DFT results

## TiN(100) (clean surface), reaction [CHO2]* + Ru(tmm)(CO)3 → [CHO2]Ru(tmm)(CO)2* + CO (Ru(tmm)(CO)3 = tricarbonyl(trimethylenemethane)ruthenium) at a full inhibitor layer of HCOOH (bound by HCOOH → CHO2* + ½ H2; 5.6 per nm²), lateral cell area: 1.78 nm²
optB88-vdW//r2SCAN+rVV10 results
remark: not checked against measurements
ΔE_rxn (separated reactants → adsorbed products): 1.28 eV
reaction energy from the separated reactants to the separated products: 1.29 eV

## (CH3)3CNH2(ads) → CH3C(CH2)(CH3)NH2(ads) + H(ads) on the W(110) surface
optB88-vdW//rev-vdW-DF2 results
remark: not checked against measurements
ΔE_rxn (species adsorbed separately): -0.55 eV

## a-SiC:H with 42 at.% H (modeled as Si40C44H60), reaction Si-H + H2O → Si-OH + H2 of one molecule with one Si-H bond, typical-bond average, N = 3
r2SCAN+rVV10 results
remark: this method missed its lab check on reaction energies; the glass is a bond-switching model
energy of reaction (referenced to the free gas and pristine glass, with the byproduct desorbed to the gas phase, negative when favorable): -0.78 eV

## amorphous Si3N4 with 4.3 NH2 and 4.3 NH per nm², reaction [C4H8O]* + Ru(dmbd)(CO)3 → [C4H8O]Ru(dmbd)(CO)2* + CO (Ru(dmbd)(CO)3 = tricarbonyl(2,3-dimethylbutadiene)ruthenium) at a full inhibitor layer of butanal (bound by butanal → C4H8O*; 0.9 per nm²), 1.16 nm² cell
ωB97M-V//r2SCAN+rVV10 results
remark: not checked against measurements; a spectator ligand has slipped on or left its metal; its edge-sharing tetrahedra may be unusually reactive; one patch of a glass that a learned potential made; the slab has a lower form
ΔE_rxn (separated reactants → adsorbed products): 1.47 eV
reaction energy from the separated reactants to the separated products: 1.75 eV

## amorphous Al2O3 surface with an OH density of 7.2 nm⁻², reaction O-H* + WF6 → O-WF5* + HF at a full inhibitor layer of aniline (bound by aniline + OH* → C6H6N* + H2O; 4.5 per nm²), lateral cell area: 1.11 nm²
optB88-vdW//r2SCAN+rVV10 results
remark: not checked against measurements; one patch of a glass that a learned potential made; the slab has a lower form
reaction energy from the separated reactants to the separated products: 0.81 eV

## Ru(0001) with 6.0 Cl per nm² on its terrace, etch step *RuO2Cl + *Cl → RuO2Cl2(g) (the Ru is an adatom, and takes Cl from the terrace), 1.01 nm² cell
rev-vdW-DF2//r2SCAN+rVV10 results
remark: not checked against measurements; its electronic state is in doubt
ΔE_rxn (to separated products): 4.21 eV
ΔE_rxn before desorption of the products: -0.12 eV
ΔE_des of the gaseous product: 4.33 eV

## amorphous SiOCN with 11 at.% H (Si40O40N18C10H14 model), reaction Si-N + HCl → Si-Cl + H-N of one molecule with one Si-N bond, one reaction site picked for a low-lying product, bond length 1.75 Å, first shell of the attacked Si: 2 O and 2 N, of the leaving N: 3 Si at 125° and 126° to the bond
rev-vdW-DF2 on r2SCAN+rVV10 geometries results
remark: the same calculation in r2SCAN+rVV10 missed its lab check on reaction energies; the glass is a bond-switching model
ΔE_rxn (vs. free molecule + empty glass, negative = favourable): -0.91 eV

## bare WC(0001), ending in W, reaction SiMe3(NMe2) → C5H14NSi* + H* (by C-H scission; SiMe3(NMe2) = (dimethylamino)trimethylsilane), lateral cell area: 0.88 nm²
rev-vdW-DF2//r2SCAN+rVV10 results
remark: not checked against measurements
ΔE_rxn (separated reactants → adsorbed products, surface annealed): -2.74 eV